First-principles data

| formula | space group | system | method | result |
|---|---|---|---|---|
| cubic Mn₈N | Fm3̄m | - | MACE-MPA-0 (machine-learned potential) | shear modulus (Hill average) 62.55 GPa; Young's modulus (Hill average) 165.7 GPa; elastic constant C11 204.2 GPa; elastic constant C12 133.9 GPa; elastic constant C44 91.95 GPa; Poisson's ratio (Hill average) 0.325 |
| LaRhTl4Si2 | P4/mmm | - | r2SCAN | shear modulus (Hill average) 13.11 GPa; Young's modulus (Hill average) 36.75 GPa; elastic constant C11 77.60 GPa; elastic constant C12 69.05 GPa; elastic constant C13 50.94 GPa; elastic constant C33 71.39 GPa |
| orthorhombic Mg₂GaSbN₄ | Pmn2₁ | - | PET-MAD-S 1.6 (machine-learned potential) | shear modulus (Hill average) 74.89 GPa; Young's modulus (Hill average) 189.8 GPa; Poisson's ratio (Hill average) 0.267; longitudinal speed of sound in a polycrystal 7.041 km/s; transverse speed of sound in a polycrystal 3.970 km/s; elastic Debye temperature 560.1 K |
| cubic Mg₆SnSiNF | F4̄3m | - | PBEsol | shear modulus (Hill average) 39.75 GPa; Young's modulus (Hill average) 99.54 GPa; elastic constant C11 118.0 GPa; elastic constant C12 41.39 GPa; elastic constant C44 40.74 GPa; Poisson's ratio (Hill average) 0.252 |
| trigonal RbZnInCl₆ | P312 | at the lattice parameters of CsZnInCl₆ | SevenNet-0 (machine-learned potential) | shear modulus (Hill average) 5.42 GPa; Young's modulus (Hill average) 14.41 GPa; elastic constant C11 29.53 GPa; elastic constant C12 14.36 GPa; elastic constant C13 7.94 GPa; elastic constant C33 16.35 GPa |
| tetragonal Rb₂In₂PbSn | P4mm | - | MACE-MPA-0 (machine-learned potential) | shear modulus (Hill average) 7.14 GPa; Young's modulus (Hill average) 18.15 GPa; elastic constant C11 22.38 GPa; elastic constant C12 10.37 GPa; elastic constant C13 8.20 GPa; elastic constant C33 21.03 GPa |
| tetragonal CdCrSi₄O₁₀ | P4/ncc | - | HISS | shear modulus (Hill average) 39.78 GPa; Young's modulus (Hill average) 107.4 GPa; elastic constant C11 231.7 GPa; elastic constant C12 106.3 GPa; elastic constant C13 74.06 GPa; elastic constant C33 145.7 GPa |
| W2Ta3C5 | R-3m | - | PET-OMAD-S (machine-learned potential) | shear modulus (Hill average) 145.5 GPa; Young's modulus (Hill average) 380.4 GPa; elastic constant C11 514.0 GPa; elastic constant C12 211.7 GPa; elastic constant C13 259.0 GPa; elastic constant C33 463.1 GPa |